Q: What does GGA-PBEsol give for La₃FeSb (space group P4mm, no. 99)?
A: The formation energy is -0.51 eV per atom.

Q: What does LDA give for GeSi₃C₆ (space group Cm, no. 8)?
A: The formation energy is 0.51 eV per atom.